- reaction SiH3Cl* → SiH2Cl* + H* on Si-terminated CoSi2(111) precovered with 5.4 SiCl per nm², slab cell with a surface area of 1.12 nm²: rev-vdW-DF2 (remark: this method missed its lab check on clean surfaces' barriers; any barrier to entering the layer is left out; DFT didn't follow the whole path) energy of the transition state relative to the gas-phase reactant 0.25 eV
- surface reaction Al(CH3)3(ads) → Al(CH3)2(ads) + CH3(ads) on Al/Ni-terminated NiAl(110) with preadsorbed Ni at a coverage of 22.4 nm⁻², slab cell with a surface area of 0.94 nm²: RPBE//rev-vdW-DF2 (remark: the surface itself rearranges) energy of the transition state relative to the gas-phase reactant -1.07 eV, energy of the transition state less that on the clean surface, both relative to the gas -1.31 eV
- bond scission in SiI3N(C(CH3)(NCH(CH3)2))(CH(CH3)2)* giving iPr-amd* + SiI3* on CoSi(100) with mixed Co/Si termination, iPr-amd: N,N'-diisopropylacetamidinate: r2SCAN+rVV10//rev-vdW-DF2 (remark: the same calculation in rev-vdW-DF2 missed its lab check; only an estimate, as no saddle converged; the slab's lower magnetic state isn't used) energy of the transition state relative to the gas-phase reactant -0.61 eV
- the reaction Rh(acac)(cod)* → Rh(acac)* + cod* on Rh(111) precovered with 10.2 Si per nm², 1.57 nm² cell, acac: acetylacetonate, cod: 1,5-cyclooctadiene: rev-vdW-DF2 (remark: this method missed its lab check on clean surfaces' barriers; the barrier may be far too high, as the path may not begin at the reactant's lowest pose; the surface itself rearranges; only an estimate, as no saddle converged) energy of the transition state relative to the gas-phase reactant -1.93 eV
- the reaction SiCl3I* → SiCl2I* + Cl* on Si-terminated Mo3Si(110): optB88-vdW//rev-vdW-DF2 (remark: the same calculation in rev-vdW-DF2 missed its lab check; DFT didn't follow the whole path) energy of the transition state relative to the gas-phase reactant -0.67 eV
- the reaction Ru(PhEt)(chd)* → Ru(PhEt)* + chd* on Ru(0001) precovered with 7.5 NH per nm², 1.59 nm² cell, PhEt: ethylbenzene, chd: 1,3-cyclohexadiene: RPBE//rev-vdW-DF2 (remark: DFT didn't follow the whole path) energy of the transition state relative to the gas-phase reactant 3.54 eV
- the reaction Rh(CH2CHCH2)3* → Rh(CH2CHCH2)2* + CH2CHCH2* on Al/Rh-terminated RhAl(110): RPBE//rev-vdW-DF2 (remark: only an estimate, as no saddle converged) energy of the transition state relative to the gas-phase reactant 1.27 eV
- bond cleavage in SiH3Cl* giving SiH2Cl* + H* on Si-terminated C54-TiSi2(111) after preadsorption of 10.3 Cl atoms nm⁻², slab cell with a surface area of 1.36 nm²: rev-vdW-DF2 (remark: this method missed its lab check on clean surfaces' barriers; the layer has a lower arrangement that the search missed; the surface itself rearranges; counts from the reactant's rearranged layer; the top may be too high, as its layer is in a higher form than the reactant's; may include a further rebuilding of the surface) energy of the transition state relative to the gas-phase reactant 0.98 eV
- reaction HCl* → Cl* + H* on Si-terminated tetragonal MoSi2(112) precovered with 3.2 Cl per nm², slab cell with a surface area of 1.24 nm²: rev-vdW-DF2 (remark: this method missed its lab check on clean surfaces' barriers; any barrier to entering the layer is left out) energy of the transition state relative to the gas-phase reactant 0.01 eV
- dissociation of adsorbed SiCl2I2 into SiClI2* and Cl* on Si-terminated t-WSi2(112) (tetragonal): rev-vdW-DF2 (remark: this method missed its lab check; further bonds break past the saddle) energy of the transition state relative to the gas-phase reactant -0.86 eV
- dissociation of adsorbed HCHO into adsorbed HCO and H on CH-precovered Ir(111) (3.9 CH per nm²), slab cell with a surface area of 1.03 nm²: r2SCAN+rVV10//rev-vdW-DF2 (remark: the same calculation in rev-vdW-DF2 missed its lab check on clean surfaces' barriers; any barrier to entering the layer is left out; the saddle is mainly another motion than the bond's breaking) energy of the transition state relative to the gas-phase reactant -0.97 eV
- MoCl4(a) → MoCl3(a) + Cl(a) on the Mo(110) surface with a preadsorbed oxygen density of 10.7 atoms/nm², slab cell with a surface area of 1.12 nm²: RPBE//rev-vdW-DF2 (remark: the layer has a lower arrangement that the search missed) energy of the transition state relative to the gas-phase reactant -0.32 eV, energy of the transition state less that on the clean surface, both relative to the gas 3.12 eV
- the reaction HI* → H* + I* on Al-terminated θ-CuAl2(001) precovered with 10.9 F per nm², 1.46 nm² cell: rev-vdW-DF2 (remark: this method missed its lab check on clean surfaces' barriers; the layer has a lower arrangement that the search missed; the surface itself rearranges; counts from the reactant's rearranged layer; the top may be too high, as its layer is in a higher form than the reactant's; the search may have missed a lower arrangement of the layer; may include a further rebuilding of the surface; any barrier to entering the layer is left out; only an estimate, as no saddle converged; the top lies below the separated reactants or products) energy of the transition state relative to the gas-phase reactant -0.06 eV
- elementary step SiCl2F2* → SiClF2* + Cl* on the Si-terminated (011) surface of MnP-type RhSi (axes b < a < c): RPBE//rev-vdW-DF2 energy of the transition state relative to the gas-phase reactant 1.25 eV
- the reaction Ru(acac)3* → Ru(acac)2* + acac* on Al-terminated RuAl(100) precovered with 1.2 acac per nm², 1.61 nm² cell, acac: acetylacetonate: optB88-vdW//rev-vdW-DF2 (remark: the same calculation in rev-vdW-DF2 missed its lab check on clean surfaces' barriers; the path may rise further; any barrier to entering the layer is left out; only an estimate, as no saddle converged) energy of the transition state relative to the gas-phase reactant -4.30 eV
- reaction CoCp(CO)2* → Co(cyclo[CCHCHCHCH])(CO)2* + H* on Al/Co-terminated CoAl(110): optB88-vdW//rev-vdW-DF2 (remark: the same calculation in rev-vdW-DF2 missed its lab check; it probably has a faster way to split) energy of the transition state relative to the gas-phase reactant -2.38 eV
- the reaction SiI3CH3* → CH3* + SiI3* on Si-terminated TiSi(210) (axes b < c < a): optB88-vdW//rev-vdW-DF2 (remark: the same calculation in rev-vdW-DF2 missed its lab check; only an estimate, as no saddle converged; further bonds break past the saddle) energy of the transition state relative to the gas-phase reactant -0.78 eV
- the reaction SiI3N(C(CH3)(NCH(CH3)2))(CH(CH3)2)* → SiI2N(C(CH3)(NCH(CH3)2))(CH(CH3)2)* + I* on Ni-terminated δ-Ni2Si(100) (axes b < a < c): optB88-vdW//rev-vdW-DF2 (remark: the same calculation in rev-vdW-DF2 missed its lab check; further bonds break past the saddle) energy of the transition state relative to the gas-phase reactant -1.99 eV
- reaction tmeda* → CH3N(CH3)CH2CHN(CH3)CH3* + H* on Co(0001), tmeda: tetramethylethylenediamine: RPBE//rev-vdW-DF2 energy of the transition state relative to the gas-phase reactant 1.17 eV